DFT results

1. ZrTa3W8 (space group P3m1, trigonal): EAM (force field) volume per atom 18.0 A^3/atom
2. InHf3Zr2N4 (space group Cm, monoclinic): PET-MAD-S 1.6 (machine-learned potential) volume per atom 14.6 A^3/atom